r2SCAN meta-GGA gives CaScGa2 [Amm2] an absorption of a small sphere in water (400 to 700 nm) of 21 μm²/μm³ and an absorption of a small sphere in water (700 to 1350 nm) of 5.7 μm²/μm³.

r2SCAN meta-GGA gives shandite-type Ni3In2Se2 an absorption of a small sphere in water (400 to 700 nm) of 14 μm²/μm³ and an absorption of a small sphere in water (700 to 1350 nm) of 8.1 μm²/μm³.

r2SCAN meta-GGA predicts that Sc2Cu3Ag [P4mm] has an absorption of a small sphere in water (400 to 700 nm) of 16 μm²/μm³ and an absorption of a small sphere in water (700 to 1350 nm) of 7.6 μm²/μm³.

r2SCAN meta-GGA predicts that Ca2PdAs [P2_1/m] has an absorption of a small sphere in water (400 to 700 nm) of 17 μm²/μm³ and an absorption of a small sphere in water (700 to 1350 nm) of 4.5 μm²/μm³.

r2SCAN meta-GGA gives Pd6PtZn [Fm-3m] an absorption of a small sphere in water (400 to 700 nm) of 18 μm²/μm³ and an absorption of a small sphere in water (700 to 1350 nm) of 2.5 μm²/μm³.

r2SCAN meta-GGA predicts that LaMgAuSi2 [I-4m2] has an absorption of a small sphere in water (400 to 700 nm) of 12 μm²/μm³ and an absorption of a small sphere in water (700 to 1350 nm) of 5.6 μm²/μm³.

r2SCAN meta-GGA gives hcp Na an absorption of a small sphere in water (400 to 700 nm) of 194 μm²/μm³ and an absorption of a small sphere in water (700 to 1350 nm) of 1.1 μm²/μm³.

r2SCAN meta-GGA gives TiPdAuZn [F-43m] an absorption of a small sphere in water (400 to 700 nm) of 16 μm²/μm³ and an absorption of a small sphere in water (700 to 1350 nm) of 7.6 μm²/μm³.

r2SCAN meta-GGA predicts that ScIn2S4 [Imma] has an absorption of a small sphere in water (400 to 700 nm) of 4.6 μm²/μm³ and an absorption of a small sphere in water (700 to 1350 nm) of 17 μm²/μm³.

r2SCAN meta-GGA gives Y2MgFe2 [P4/mbm] an absorption of a small sphere in water (400 to 700 nm) of 18 μm²/μm³ and an absorption of a small sphere in water (700 to 1350 nm) of 5.2 μm²/μm³.

r2SCAN meta-GGA predicts that MgPd3B [P4/mbm] has an absorption of a small sphere in water (400 to 700 nm) of 19 μm²/μm³ and an absorption of a small sphere in water (700 to 1350 nm) of 5.3 μm²/μm³.

r2SCAN meta-GGA gives Ca2Pt3CuAl4 [P-4m2] an absorption of a small sphere in water (400 to 700 nm) of 29 μm²/μm³ and an absorption of a small sphere in water (700 to 1350 nm) of 3.4 μm²/μm³.

r2SCAN meta-GGA gives ScCuGe2 [Cmcm] an absorption of a small sphere in water (400 to 700 nm) of 13 μm²/μm³ and an absorption of a small sphere in water (700 to 1350 nm) of 4.0 μm²/μm³.

r2SCAN+rVV10 predicts that CdIn4Sb4S [R3m] has an absorption of a small sphere in water (400 to 700 nm) of 8.5 μm²/μm³ and an absorption of a small sphere in water (700 to 1350 nm) of 1.4 μm²/μm³.

r2SCAN meta-GGA predicts that Zr2Ni2Rh [P4/mbm] has an absorption of a small sphere in water (400 to 700 nm) of 13 μm²/μm³ and an absorption of a small sphere in water (700 to 1350 nm) of 4.9 μm²/μm³.

r2SCAN meta-GGA gives Ba2CaPdO6 [Fm-3m] an absorption of a small sphere in water (400 to 700 nm) of 2.2 μm²/μm³ and an absorption of a small sphere in water (700 to 1350 nm) of 18 μm²/μm³.

r2SCAN meta-GGA predicts that ScNi6Si4 [P-6m2] has an absorption of a small sphere in water (400 to 700 nm) of 15 μm²/μm³ and an absorption of a small sphere in water (700 to 1350 nm) of 6.4 μm²/μm³.

r2SCAN meta-GGA gives Ba3LaO4 [I4/mmm] an absorption of a small sphere in water (400 to 700 nm) of 3.8 μm²/μm³ and an absorption of a small sphere in water (700 to 1350 nm) of 37 μm²/μm³.

r2SCAN meta-GGA gives HfNb2Be9 [R-3m] an absorption of a small sphere in water (400 to 700 nm) of 14 μm²/μm³ and an absorption of a small sphere in water (700 to 1350 nm) of 4.7 μm²/μm³.

r2SCAN meta-GGA gives CaRu4Sn6 [I-42m] an absorption of a small sphere in water (400 to 700 nm) of 8.8 μm²/μm³ and an absorption of a small sphere in water (700 to 1350 nm) of 4.5 μm²/μm³.

r2SCAN meta-GGA predicts that FeAl2B2 [P4/mbm] has an absorption of a small sphere in water (400 to 700 nm) of 10 μm²/μm³ and an absorption of a small sphere in water (700 to 1350 nm) of 5.7 μm²/μm³.

r2SCAN+rVV10 predicts that Sb2AsSe [Cm] has an absorption of a small sphere in water (400 to 700 nm) of 11 μm²/μm³ and an absorption of a small sphere in water (700 to 1350 nm) of 4.8 μm²/μm³.

r2SCAN meta-GGA gives Ca2Pt3Zn [R-3m] an absorption of a small sphere in water (400 to 700 nm) of 18 μm²/μm³ and an absorption of a small sphere in water (700 to 1350 nm) of 5.2 μm²/μm³.

r2SCAN meta-GGA gives SrRu2Sn2B [P4/mmm] an absorption of a small sphere in water (400 to 700 nm) of 12 μm²/μm³ and an absorption of a small sphere in water (700 to 1350 nm) of 6.0 μm²/μm³.

r2SCAN meta-GGA predicts that Ag5Au4Al2 [P2/m] has an absorption of a small sphere in water (400 to 700 nm) of 20 μm²/μm³ and an absorption of a small sphere in water (700 to 1350 nm) of 3.2 μm²/μm³.

r2SCAN+rVV10 predicts that La6InSe5 [C2/m] has an absorption of a small sphere in water (400 to 700 nm) of 25 μm²/μm³ and an absorption of a small sphere in water (700 to 1350 nm) of 13 μm²/μm³.

r2SCAN meta-GGA gives Cu3Ag [Cmmm] an absorption of a small sphere in water (400 to 700 nm) of 31 μm²/μm³ and an absorption of a small sphere in water (700 to 1350 nm) of 0.75 μm²/μm³.

r2SCAN meta-GGA predicts that SrNiPdGe2 [I-4m2] has an absorption of a small sphere in water (400 to 700 nm) of 21 μm²/μm³ and an absorption of a small sphere in water (700 to 1350 nm) of 9.9 μm²/μm³.

r2SCAN+rVV10 gives Ca2LaBiN [P4/mmm] an absorption of a small sphere in water (400 to 700 nm) of 7.1 μm²/μm³ and an absorption of a small sphere in water (700 to 1350 nm) of 17 μm²/μm³.

r2SCAN meta-GGA gives Ag3Au [I4/mmm] an absorption of a small sphere in water (400 to 700 nm) of 48 μm²/μm³ and an absorption of a small sphere in water (700 to 1350 nm) of 0.66 μm²/μm³.

r2SCAN meta-GGA predicts that SrCu8P4 [I4/m] has an absorption of a small sphere in water (400 to 700 nm) of 13 μm²/μm³ and an absorption of a small sphere in water (700 to 1350 nm) of 8.4 μm²/μm³.

r2SCAN meta-GGA gives Co2NiInN [P4/mmm] an absorption of a small sphere in water (400 to 700 nm) of 13 μm²/μm³ and an absorption of a small sphere in water (700 to 1350 nm) of 5.9 μm²/μm³.